Crystal  Symmetry  Case  Method  Remark  Result
TaK3SeTe3  #160  Sb_Te, 1 in 12  DFT-PBEsol  -  total spin magnetic moment of the cell 1 μ_B; maximum spin magnetic moment on a single atom 0.254 μ_B
wolframite-type ScNbO4  P2/c  Y substituting for Nb, 1 in 4  DFT-r2SCAN  -  total spin magnetic moment of the cell 2 μ_B; maximum spin magnetic moment on a single atom 0.301 μ_B
SnVHf2S8  #10  Vac_S^× (next to 1 Hf and 2 V), 36-atom cell  optPBE-vdW  doubtful: the moment doesn't fit the electron count, so bands are partly filled on this k-mesh  total spin magnetic moment of the cell 1.961 μ_B; maximum spin magnetic moment on a single atom 1.469 μ_B
LuSb2O4Cl  #123  N_O, 1 in 16  DFT-HSE06  doubtful  total spin magnetic moment of the cell 0.250 μ_B; maximum spin magnetic moment on a single atom 0.072 μ_B
strontium tungstate  #15  Au_W, 1 in 4  DFT (LDA)  -  total spin magnetic moment of the cell 3 μ_B; maximum spin magnetic moment on a single atom 0.637 μ_B
TlCsTe  #156  Zn_Tl, 1 in 9  RS-DDH  doubtful  total spin magnetic moment of the cell 1 μ_B
FePdNi6  P-6m2  neutral Ni vacancy (site 1 of 2), 24-atom cell  DFT-r2SCAN  doubtful  total spin magnetic moment of the cell 22.51 μ_B
Cm3CdO4  #166  Cm_Cd^×, 32-atom cell  DFT-PBEsol  -  total spin magnetic moment of the cell 6.688 μ_B; maximum spin magnetic moment on a single atom 6.253 μ_B
Ruddlesden–Popper Sn2Ba3O7  -  Fe_Sn, 1 in 4  AM05  -  total spin magnetic moment of the cell 4 μ_B; maximum spin magnetic moment on a single atom 3.113 μ_B
Sc2VO5  I-4  Ga substituting for V (4-fold site), 1 in 5  DFT-r2SCAN  -  total spin magnetic moment of the cell 3 μ_B; maximum spin magnetic moment on a single atom 0.635 μ_B
AlBeNa4Si4O12Cl  #82  Si_i^×, 46-atom cell  PBEsol+SOC  -  total spin magnetic moment of the cell 2 μ_B; maximum spin magnetic moment on a single atom 0.491 μ_B; maximum absolute m_orb over all atomic sites 0.001 μ_B
InRhZrMg  #216  Mg_Zr^×, 32-atom cell  AM05  doubtful: the moment doesn't fit the electron count, so bands are partly filled on this k-mesh  total spin magnetic moment of the cell 0.830 μ_B; maximum spin magnetic moment on a single atom 0.042 μ_B
Ca4PAsBr2  P2/m  neutral Ca vacancy (next to 1 As, 3 Br and 2 P), 32-atom cell  DFT-PBEsol  -  total spin magnetic moment of the cell 1.955 μ_B; maximum spin magnetic moment on a single atom 0.178 μ_B
huntite-type Fe3LaB4O12  -  V_Fe^×, 40-atom cell  DFT-r2SCAN  not the ground state  total spin magnetic moment of the cell 22 μ_B; maximum spin magnetic moment on a single atom 4.001 μ_B
MgCsH3  #166  Na_Mg (site 1 of 2), 16.7% Na  DFT-r2SCAN  -  total spin magnetic moment of the cell 1 μ_B; maximum spin magnetic moment on a single atom 0.052 μ_B
Ta2AlScO8  #10  Hg_Al, 1 in 4  DFT-PBEsol  -  total spin magnetic moment of the cell 1 μ_B; maximum spin magnetic moment on a single atom 0.216 μ_B
Mo3WS4Te4  #187  Br_S (next to 3 Mo), 1 in 16  r2SCAN+rVV10  doubtful  total spin magnetic moment of the cell 0.178 μ_B; maximum spin magnetic moment on a single atom 0.083 μ_B
GaIn5P2As4  #156  Si_Ga, 1 in 4  r2SCAN+D4  doubtful: the moment doesn't fit the electron count, so bands are partly filled on this k-mesh  total spin magnetic moment of the cell 0.556 μ_B; maximum spin magnetic moment on a single atom 0.097 μ_B
scheelite-type lutetium orthovanadate  #88  Pb_V, 1 in 4  DFT-r2SCAN  -  total spin magnetic moment of the cell 1 μ_B; maximum spin magnetic moment on a single atom 0.188 μ_B
indium vanadate-I  -  Nb_In (site 2 of 2), 1 in 4  DFT-r2SCAN  -  total spin magnetic moment of the cell 2 μ_B; maximum spin magnetic moment on a single atom 0.592 μ_B
Cs2PdH2  Pnnm  Au substituting for Pd, 1 in 6  r2SCAN0  doubtful  total spin magnetic moment of the cell 0.500 μ_B; maximum spin magnetic moment on a single atom 0.018 μ_B
FeAg2GeSe4  #6  Al_Ge, 1 in 4  SOGGA  doubtful  total spin magnetic moment of the cell 0.048 μ_B; maximum spin magnetic moment on a single atom 3.254 μ_B
MoW3S6Se2  #187  V_W^× (next to 3 S and 3 Se), 36-atom cell  rVV10  doubtful  total spin magnetic moment of the cell 0.215 μ_B; maximum spin magnetic moment on a single atom 0.047 μ_B
CsScCdBr6  P312  S substituting for Br, 1 in 18  DFT (LDA)  -  total spin magnetic moment of the cell 1 μ_B; maximum spin magnetic moment on a single atom 0.851 μ_B
Cd4HgZnS6  P3m1  neutral Hg-on-S antisite (site 5 of 6), 36-atom cell  r2SCAN+D3(BJ)-ATM  doubtful: the moment doesn't fit the electron count, so bands are partly filled on this k-mesh  total spin magnetic moment of the cell 1.875 μ_B; maximum spin magnetic moment on a single atom 0.181 μ_B
AlGaBAs3  #8  V_As^× (site 2 of 3), 36-atom cell  DFT-HSE06  doubtful  total spin magnetic moment of the cell 0.500 μ_B; maximum spin magnetic moment on a single atom 0.136 μ_B
ZnHgCdTe3  #156  Ga_Zn (site 2 of 2), 1 in 8  DFT-HSE06  doubtful  total spin magnetic moment of the cell 0.000 μ_B; maximum spin magnetic moment on a single atom 0.000 μ_B
shortite Ca2Na2C3O9  -  Cl_O (site 3 of 4), 11.1% Cl  r2SCAN+D3(BJ)  -  total spin magnetic moment of the cell 1 μ_B; maximum spin magnetic moment on a single atom 0.228 μ_B
AgNCO  #11  Pt_Ag, 1 in 8  rVV10  -  total spin magnetic moment of the cell 1 μ_B; maximum spin magnetic moment on a single atom 0.321 μ_B
ScVO4  C2/c  Ge substituting for V, 1 in 4  vdW-DF  -  total spin magnetic moment of the cell 0.999 μ_B; maximum spin magnetic moment on a single atom 0.116 μ_B
V2Bi4O11  #2  W_V, 1 in 4  DFT-r2SCAN  -  total spin magnetic moment of the cell 1 μ_B
SnSiGe2  Pmc21  Nb substituting for Sn (site 2 of 2), 1 in 8  DFT-r2SCAN  -  total spin magnetic moment of the cell 1.001 μ_B; maximum spin magnetic moment on a single atom 0.750 μ_B